{"compound": "amorphous In-Ga-O with In:Ga = 1:1", "system": "O atom (bonded to 1 In and 2 Ga; 3.10 Å from the defect) at an O vacancy (charge +2; the missing O was bonded to 1 In and 2 Ga; nearest metals Ga at 1.9 Å, Ga at 2.1 Å, In at 2.4 Å, In at 3.4 Å and In at 3.6 Å)", "method": "DFT (r2SCAN)", "remark": "not checked against measurements; a learned potential made the glass; without the cell's charged background, about 0.2 eV higher per unit of positive charge; with the core hole its sign may differ", "O 1s binding energy shift without final-state effects, relative to the O average in the defect-free film [eV]": 0.50, "O 1s binding energy shift in the initial-state approximation, relative to the same atom without the defect [eV]": 0.48}
{"compound": "amorphous In-Ga-O with In:Ga = 2:1", "system": "O atom (neighbours Ga at 1.89 Å (which has 6 O), In at 2.23 Å (6 O), In at 2.26 Å (6 O), In at 2.28 Å (4 O); 3.51 Å from the defect) at an O vacancy (charge 0; the missing O was bonded to 2 In and 2 Ga; nearest metals In at 1.7 Å, Ga at 1.7 Å, In at 2.1 Å, Ga at 2.9 Å and Ga at 3.6 Å)", "method": "DFT (r2SCAN)", "remark": "not checked against measurements; a learned potential made the glass; includes a lasting rearrangement of the glass; with the core hole its sign may differ", "O 1s binding energy shift without final-state effects, relative to the O average in the defect-free film [eV]": -0.31, "O 1s binding energy shift in the initial-state approximation, relative to the same atom without the defect [eV]": -0.46}
{"compound": "amorphous Ga-Zn-O with Ga:Zn = 5:1", "system": "O atom (bonded to 3 Ga; 2.87 Å from the defect) (the lower in shift of 2 such) at an O vacancy holding one H (charge +1; as H on metal; the missing O was bonded to 3 Ga and 1 Zn; nearest metals Ga at 1.7 Å, Ga at 2.1 Å, Ga at 2.3 Å, Zn at 2.8 Å and Ga at 3.5 Å)", "method": "DFT (r2SCAN)", "remark": "not checked against measurements; a learned potential made the glass; without the cell's charged background, about 0.2 eV higher per unit of positive charge; with the core hole its sign may differ", "O 1s binding energy shift without final-state effects, relative to the O average in the defect-free film [eV]": 0.19, "O 1s binding energy shift in the initial-state approximation, relative to the same atom without the defect [eV]": -0.01}
{"compound": "amorphous Ga-Zn-O with Ga:Zn = 1:5", "system": "O atom (bonded to 1 Ga and 3 Zn; 3.14 Å from the defect) at an O vacancy holding one H (charge -1; as H on metal; the missing O was bonded to 4 Zn; nearest metals Zn at 1.9 Å, Zn at 2.0 Å, Zn at 2.1 Å, Zn at 2.2 Å and Zn at 3.4 Å)", "method": "DFT (r2SCAN)", "remark": "not checked against measurements; a learned potential made the glass; it may ionize in a larger cell; metals trap two of the electrons, and in HSE06 such forms are almost never as stable as charge +1; without the cell's charged background, about 0.2 eV higher per unit of positive charge; with the core hole its sign may differ", "O 1s binding energy shift without final-state effects, relative to the O average in the defect-free film [eV]": 0.13, "O 1s binding energy shift in the initial-state approximation, relative to the same atom without the defect [eV]": 0.06}
{"compound": "amorphous Ga-Zn oxide (Ga:Zn = 2:1)", "system": "O atom (bonded to 2 Ga and 1 Zn; 3.42 Å from the defect) at an O vacancy with one H 2.2 Å away (charge -1; as H on metal; the missing O was bonded to 2 Ga and 1 Zn; the metals nearest to the vacant site are Ga at 1.2 Å, Zn at 1.9 Å, Ga at 2.4 Å, Ga at 2.7 Å and Zn at 3.1 Å)", "method": "DFT (r2SCAN)", "remark": "not checked against measurements; a learned potential made the glass; metals trap two of the electrons; without the cell's charged background, about 0.2 eV higher per unit of positive charge; with the core hole its sign may differ", "O 1s binding energy shift without final-state effects, relative to the O average in the defect-free film [eV]": 0.45, "O 1s binding energy shift in the initial-state approximation, relative to the same atom without the defect [eV]": 0.02}
{"compound": "amorphous In-Zn-O with In:Zn = 1:5", "system": "O atom (bonded to 3 In and 1 Zn; 3.78 Å from the defect) at interstitial H (charge +1; as a hydroxyl; nearest metals Zn at 2.4 Å, Zn at 2.5 Å, Zn at 2.5 Å, Zn at 2.6 Å and Zn at 2.6 Å)", "method": "DFT (r2SCAN)", "remark": "not checked against measurements; a learned potential made the glass; includes a lasting rearrangement of the glass; without the cell's charged background, about 0.2 eV higher per unit of positive charge; with the core hole its sign may differ", "O 1s binding energy shift without final-state effects, relative to the O average in the defect-free film [eV]": 0.34, "O 1s binding energy shift in the initial-state approximation, relative to the same atom without the defect [eV]": -0.13}
{"compound": "amorphous InGaZnO_x (In/Ga/Zn molar ratio 2/1/2)", "system": "O atom (bonded to 2 In, 1 Ga and 1 Zn; 3.94 Å from the defect) at interstitial H (charge -1; as H on metal; nearest metals In at 1.8 Å, Zn at 1.9 Å, Ga at 2.7 Å, Zn at 2.8 Å and In at 3.6 Å)", "method": "DFT (r2SCAN)", "remark": "not checked against measurements; a learned potential made the glass; usually not the lowest form at this charge; includes a lasting rearrangement of the glass; without the cell's charged background, about 0.2 eV higher per unit of positive charge; with the core hole its sign may differ", "O 1s binding energy shift without final-state effects, relative to the O average in the defect-free film [eV]": 0.50, "O 1s binding energy shift in the initial-state approximation, relative to the same atom without the defect [eV]": 0.01}
{"compound": "amorphous In-Ga-Zn oxide (In:Ga:Zn = 3:1:2)", "system": "O atom (bonded to 1 In and 2 Ga; 3.21 Å from the defect) at an O vacancy (charge 0; the missing O was bonded to 1 In and 2 Zn; nearest metals Zn at 1.7 Å, Zn at 1.8 Å, In at 1.8 Å, In at 3.2 Å and Ga at 3.5 Å)", "method": "DFT (r2SCAN)", "remark": "not checked against measurements; a learned potential made the glass; with the core hole its sign may differ", "O 1s binding energy shift without final-state effects, relative to the O average in the defect-free film [eV]": 0.76, "O 1s binding energy shift in the initial-state approximation, relative to the same atom without the defect [eV]": 0.02}
{"compound": "amorphous InGaZnO4 (cooled at 3 K/ps)", "system": "O atom (bonded to 1 Ga and 2 Zn; 2.78 Å from the defect) at an O vacancy (charge +2; the missing O was bonded to 1 Ga and 2 Zn; nearest metals Zn at 2.2 Å, Ga at 2.7 Å, Zn at 2.8 Å, Zn at 3.0 Å and Ga at 3.5 Å)", "method": "DFT (r2SCAN)", "remark": "not checked against measurements; a learned potential made the glass; includes a lasting rearrangement of the glass; without the cell's charged background, about 0.2 eV higher per unit of positive charge; with the core hole its sign may differ", "O 1s binding energy shift without final-state effects, relative to the O average in the defect-free film [eV]": -0.13, "O 1s binding energy shift in the initial-state approximation, relative to the same atom without the defect [eV]": 0.34}
{"compound": "amorphous InGaZnO_x (In/Ga/Zn molar ratio 1/3/6)", "system": "O atom (bonded to 2 In, 1 Ga and 1 Zn; 2.96 Å from the defect) at an O vacancy holding one H (charge +1; as H on metal; the missing O was bonded to 3 In and 1 Zn; nearest metals In at 2.2 Å, In at 2.5 Å, Zn at 2.5 Å, In at 2.5 Å and In at 3.0 Å)", "method": "DFT (r2SCAN)", "remark": "not checked against measurements; a learned potential made the glass; without the cell's charged background, about 0.2 eV higher per unit of positive charge; with the core hole its sign may differ", "O 1s binding energy shift without final-state effects, relative to the O average in the defect-free film [eV]": 0.13, "O 1s binding energy shift in the initial-state approximation, relative to the same atom without the defect [eV]": 0.17}
{"compound": "amorphous In-Zn-O with In:Zn = 5:1", "system": "O vacancy (charge +2)", "method": "DFT (r2SCAN)", "remark": "not checked against measurements; a learned potential made the glass; without the cell's charged background, about 0.2 eV higher per unit of positive charge; with the core hole its sign may differ; some sites aren't minima in HSE06; some sites include a lasting rearrangement of the glass", "mean of 34 per-site averages of the initial-state O 1s XPS binding energy shift for oxygen within 4 Å of the defect, with respect to the same atoms in its absence [eV]": 0.17, "lowest of 34 per-site averages of the initial-state O 1s XPS binding energy shift for oxygen within 4 Å of the defect, with respect to the same atoms in its absence [eV]": -0.13, "initial-state ΔEB(O 1s) (mean for the defect's O neighbors within 4 Å, referenced to the same atoms in the defect-free cell, highest of 34 sites) [eV]": 0.34}
{"compound": "amorphous InGaZnO_x (In/Ga/Zn molar ratio 2/3/1)", "system": "O atom (bonded to 1 In, 2 Ga and 1 Zn; 3.10 Å from the defect) at interstitial H (charge -1; as a hydroxyl; nearest metals Ga at 2.6 Å, Ga at 2.6 Å, Ga at 2.8 Å, Ga at 3.4 Å and Zn at 3.4 Å)", "method": "DFT (r2SCAN)", "remark": "not checked against measurements; a learned potential made the glass; it may ionize in a larger cell; metals trap two of the electrons, and in HSE06 such forms are almost never as stable as charge +1; without the cell's charged background, about 0.2 eV higher per unit of positive charge; with the core hole its sign may differ", "O 1s binding energy shift without final-state effects, relative to the O average in the defect-free film [eV]": 0.42, "O 1s binding energy shift in the initial-state approximation, relative to the same atom without the defect [eV]": 0.00}
{"compound": "amorphous In-Ga-Zn oxide (In:Ga:Zn = 2:1:3)", "system": "O atom (bonded to 1 In and 3 Zn; 3.34 Å from the defect) at interstitial H (charge -1; as H on metal; nearest metals Zn at 1.7 Å, Zn at 1.7 Å, Zn at 2.5 Å, Zn at 2.7 Å and In at 3.0 Å)", "method": "DFT (r2SCAN)", "remark": "not checked against measurements; a learned potential made the glass; usually not the lowest form at this charge; includes a lasting rearrangement of the glass; without the cell's charged background, about 0.2 eV higher per unit of positive charge; with the core hole its sign may differ", "O 1s binding energy shift without final-state effects, relative to the O average in the defect-free film [eV]": -0.25, "O 1s binding energy shift in the initial-state approximation, relative to the same atom without the defect [eV]": 0.20}
{"compound": "amorphous In-Ga-O with In:Ga = 1:2", "system": "O atom (bonded to 1 In and 2 Ga; 3.48 Å from the defect) at an O vacancy (charge +2; the missing O was bonded to 2 In and 1 Ga; nearest metals Ga at 2.0 Å, In at 2.1 Å, In at 2.5 Å, In at 3.0 Å and In at 3.2 Å)", "method": "DFT (r2SCAN)", "remark": "not checked against measurements; a learned potential made the glass; without the cell's charged background, about 0.2 eV higher per unit of positive charge; with the core hole its sign may differ", "O 1s binding energy shift without final-state effects, relative to the O average in the defect-free film [eV]": 0.89, "O 1s binding energy shift in the initial-state approximation, relative to the same atom without the defect [eV]": 0.19}